DFT results

Calculations on an O atom (neighbours In at 2.12 Å (which has 6 O), In at 2.15 Å (5 O), In at 2.16 Å (6 O), In at 2.22 Å (6 O)) in amorphous In-Zn-O with In:Zn = 5:1 (undefected host, quenched structure no. 1) with LAK ΔSCF on r2SCAN geometries (remark: not checked against measurements; a learned potential made the glass) yield a core-level O 1s binding-energy shift (relative to its element's mean in the defect-free film) of 0.26 eV. With r2SCAN ΔSCF on HSE06 geometries, we obtain for an O atom (bonded to 1 H at 0.98 Å and 3 Hf at 2.13 to 2.55 Å; bonded to the added H; 3.1 Å into the monoclinic HfO2 from the interface) at an O vacancy with added 2 H (charge +4; 1.6 Å into the monoclinic HfO2 from the interface) in a stack of m-HfO2(001)/a-SiO2 heterostructure (remark: atoms' shifts narrowly missed their lab check; one small model of the interface; the passivant doesn't stay bonded at the defect) a core-level O 1s binding-energy shift (relative to the mean line inside the monoclinic HfO2 without the defect) of 3.50 eV.